Simulation summary

With PBEsol, we obtain for wurtzite GaN with Li on 4.17% of the cation sites and Ta on 4.17% of the cation sites (stress-free, one quasi-random Ga44Li2Ta2N48 cell, uniform polarization reversal through the layered hexagonal structure) (remark: the same calculation in r2SCAN+rVV10 missed its lab check; real films switch at far lower fields) an intrinsic coercive field from the path's steepest slope (forward) of 32.0 MV/cm and an intrinsic coercive field from the path's steepest slope (backward) of 29.9 MV/cm.
Calculations on Pca2₁ HfO2:N (3.12% anion-site substitution, 1.56% of O sites vacant for charge compensation) (film normal (001), -2% biaxial strain, Hf32O61N2 supercell, collective polarization reversal by polar-spacer layer role swap) with LDA (remark: the same calculation in r2SCAN+rVV10 missed its lab check; real films switch at far lower fields) yield an intrinsic coercive field from the path's steepest slope (forward) of 16.1 MV/cm and an intrinsic coercive field from the path's steepest slope (backward) of 12.0 MV/cm.
With r2SCAN, we obtain for the polar Pca2₁ phase of ZrO2 with 6.25 cat.% Ga and compensating vacancies on 1.56% of O sites ((001)-oriented film at 0% epitaxial strain, biaxial, one Zr30Ga2O63 special quasirandom structure, uniform switching in which polar layers become spacers and vice versa) (remark: the same calculation in r2SCAN+rVV10 missed its lab check; real films switch at far lower fields) an intrinsic coercive field from the path's steepest slope (forward) of 4.1 MV/cm and an intrinsic coercive field from the path's steepest slope (backward) of 2.7 MV/cm.
Calculations on polar orthorhombic (Pca21) Hf0.5Zr0.5O2 with Sc on 12.5% of the cation sites and Mo on 6.25% of the cation sites (stress-free, one quasi-random Hf13Zr13Sc4Mo2O64 cell, uniform polarization reversal through the tetragonal structure) with r2SCAN+rVV10 (remark: this method missed its lab check; real films switch at far lower fields) yield an intrinsic coercive field from the path's steepest slope (forward) of 10.5 MV/cm and an intrinsic coercive field from the path's steepest slope (backward) of 8.5 MV/cm.